Calculated properties

BaTa2O6 (Pbam), (010) surface, another cut | DFT (r2SCAN) | surface energy γ 1.38 J/m²